[r2SCAN+SOC] A15 Mo3Sn (space group Pm-3n): DOS near EF (about ±0.4 eV) = 0.554 states/eV per atom
[DFT-HSE06] tetragonal SrCaSb (space group I4/mmm): computed energy gap = 0.6 eV
[DFT-HSE06] hexagonal Sr7H12Br2 (space group P-6): computed widest gap in the density of states around EF = 4.780 eV, computed gap between the highest occupied and lowest unoccupied levels = 4.780 eV
[DFT-HSE06] orthorhombic MgY3Ir3Zn2 (space group Amm2), (010) facet, film 18.3 angstroms in thickness: DOS near EF (about ±0.2 eV) = 0.349 states/eV per atom
[DFT-r2SCAN] cubic MgCu6O8 (space group Fm-3m), neutral V_Cu defect, simulation box of 30 atoms: DOS near EF (about ±0.4 eV) = 0.409 states/eV per atom
[DFT-PBEsol] SiGe (space group Cm), (010) surface, 5.9 Å film, hydrogen-capped: γ (relative to bulk and molecular H2) = 0.261 J/m²
[r2SCAN+D3(BJ)+SOC] CaPtCuGa2 (space group I-4m2), neutral Cu-on-Ga antisite, 25-atom cell, from the pure elements: E_form = 1.0 eV
[DFT-PBEsol] tetragonal ZrTaC2 (space group P4/nmm), (100) facet, film 4.8 angstroms in thickness: computed energy gap = 0.0 eV
[DFT-r2SCAN] La8CuSn2 (space group P-1): Debye characteristic temperature from elastic data = 148.8 K
[DFT-PBEsol] hexagonal LaPdAs (space group P63/mmc), Zn_As defect, 1 out of 8 (remark: doubtful: the average over energy may be far from the value at the Fermi level itself, and can even change the other way): DOS near EF (about ±0.4 eV) = 0.424 states/eV per atom
[DFT-r2SCAN] rhombohedral Pd2SnPbF12 (space group R-3m): mean atomic volume = 13 Å³ per atom
[MS0] orthorhombic ordered ZrSi0.5Ge0.5 (space group Pmc21): DOS near EF (about ±0.4 eV) = 0.287 states/eV per atom